We ran r²SCAN+rVV10 on the etch step (*Ge)GeBr3 → *GeBr + GeBr2(g) (GeBr2 leaving; once the site has reacted with 2 Br2) on Br-terminated Ge(100)-(2×1) (one Br per dimer atom) (supercell cross-section 1.28 nm²) (remark: includes the strain of a crowded layer) and found that its zero-point correction to the activation barrier is -0.01 eV.